According to RPBE at r2SCAN's lattice, Al on Zn's site next to interstitial H in ZnTe [F-43m] (charge 0, C3v symmetry) has an Al-H bond distance at the defect in the 64-site cell with one k-point of 1.619 angstrom.